DFT results

| Crystal | Space group | System | Functional | Remark | Result |
|---|---|---|---|---|---|
| hexagonal AuIrO2 | P6_3/mmc, no. 194 | - | HSE06 hybrid DFT | - | formation energy per atom -0.37 eV per atom |
| tetragonal TaRh2Al3 | P4/mmm, no. 123 | - | DFT (PBEsol) | - | K0 191 GPa |
| orthorhombic BAl3P3Sb | Amm2, no. 38 | - | DFT (PBEsol) | without LO-TO splitting | maximum zone-center phonon frequency (no LO-TO splitting) 605 cm^-1 |
| orthorhombic Pt5PdSi3 | Amm2, no. 38 | - | DFT-LDA | - | density of states N(E) averaged over approximately EF ± 0.2 eV 0.221 states/eV per atom |
| LaIrCo2 | C2/m | - | HSE06 hybrid DFT | - | calculated bandgap 0.00 eV |
| monoclinic RbTaSCl4 | C2, no. 5 | +1% biaxial strain in the (010) plane | HSE06 hybrid DFT | - | calculated bandgap 3.47 eV |
| orthorhombic Ba3La | Cmmm, no. 65 | - | HISS | doubtful | mean Fermi velocity ⟨vF⟩ 2.613 10⁵ m/s |
| triclinic SnPb5C4Ge2 | P1, no. 1 | - | PET-MAD-S 1.6 (machine-learned potential) | - | aggregate shear-wave velocity VS 2.081 km/s; elastic Debye temperature θD 246.1 K |
| trigonal Ga2AlN2As | P3m1, no. 156 | - | SG4 | - | mean atomic volume 14.2 Å³/atom |
| tetragonal TaVTi4Ga2 | I4/mmm, no. 139 | +2% biaxial strain in the (001) plane, other dimensions held | r2SCAN meta-GGA | without LO-TO splitting | maximum zone-center phonon frequency (no LO-TO splitting) 263 cm^-1 |
| LiGaH | R-3m | - | r2SCAN meta-GGA | doubtful | mean atomic volume 13.8 Å³/atom |
| orthorhombic Sr2NiAgSi6 | Amm2, no. 38 | - | rSCAN | doubtful: it includes the strain energy of another functional's geometry | formation energy per atom -0.32 eV per atom |